Calculated properties

InGaZnO4 in a low-density amorphous state at 5.24 g/cm³, Ga atom (bonded to 4 O; 3.75 Å from the defect) at an O vacancy holding two H (charge 0; as two H on metals; the missing O was bonded to 2 Ga and 1 Zn; nearest metals Ga at 1.9 Å, Zn at 2.1 Å, Ga at 2.2 Å, In at 3.4 Å and Ga at 3.7 Å) by HSE06 on r2SCAN geometries (remark: such values missed their lab check; a learned potential made the glass) → nuclear quadrupole coupling constant C_Q of ⁷¹Ga -16.6 MHz